Q: What does HSE06 hybrid DFT give for tetragonal MoCo<sub>4</sub>Al<sub>3</sub> (P4/mmm)?
A: The S-wave velocity of the polycrystalline material is 3.785 km/s and the Debye temperature from elastic wave velocities is 537.3 K.